Simulation summary

## FePtCu₂ (I4̄m2), neutral Pt-on-Cu antisite (site 1 of 2), 32-atom supercell
DFT (PBEsol) results
density of electronic states g(E) within roughly 0.4 eV on either side of the Fermi level: 0.720 states/eV per atom
degree of spin polarisation around EF: -54.52 %
largest local spin magnetic moment μ_spin: 2.944 μB

## CaCuAl (P31m), Zn replacing Al, site fraction 1/9
hybrid DFT (HSE06) results
density of electronic states g(E) within roughly 0.4 eV on either side of the Fermi level: 0.383 states/eV per atom

## Hf₂TiC₃ (P3̄m1), neutral Hf-on-Ti antisite, 48-atom supercell
DFT (r2SCAN) results
density of electronic states g(E) within roughly 0.4 eV on either side of the Fermi level: 0.137 states/eV per atom

## La₂Ir₄Sn₃Ge (P4̄m2), neutral Ge-on-Sn antisite (4-fold site), 30-atom supercell
DFT (PBEsol) results
density of electronic states g(E) within roughly 0.4 eV on either side of the Fermi level: 0.572 states/eV per atom

## Y₂Sn₃Sb (I4₁/amd), Al replacing Sn (12-fold site), site fraction 1/12
DFT-LDA results
density of electronic states g(E) within roughly 0.4 eV on either side of the Fermi level: 0.406 states/eV per atom

## IrRuNi₆Ge₂Si₆ (R3)
DFT (PBEsol) results
density of electronic states g(E) within roughly 0.4 eV on either side of the Fermi level: 0.339 states/eV per atom
enthalpy of mixing ΔH_mix from the R3 end members RuNi₃GeSi₃ and IrNi₃GeSi₃: -2.499 meV atom⁻¹

## MgLaSi₂ (I4₁/amd), Hf replacing La, site fraction 1/8
DFT (PBEsol) results
density of electronic states g(E) within roughly 0.4 eV on either side of the Fermi level: 0.306 states/eV per atom

## 1T-TiS₂
rVV10 results
density of electronic states g(E) within roughly 0.4 eV on either side of the Fermi level: 0.247 states/eV per atom

## Hf₂Ti₄In₂C (I4/mmm), neutral Hf interstitial, 36-atom supercell
hybrid DFT (HSE06) results
density of electronic states g(E) within roughly 0.4 eV on either side of the Fermi level: 0.579 states/eV per atom

## BaPdNiZn (R3m), La replacing Ba, site fraction 1/8
DFT (r2SCAN) results
density of electronic states g(E) within roughly 0.4 eV on either side of the Fermi level: 0.525 states/eV per atom

## SrCu2SnSb2 (P-3m1)
DFT (r2SCAN) results
density of electronic states g(E) within roughly 0.4 eV on either side of the Fermi level: 0.176 states/eV per atom

## HfZrO (P2₁/c)
r2SCAN-L results
density of electronic states g(E) within roughly 0.4 eV on either side of the Fermi level: 0.393 states/eV per atom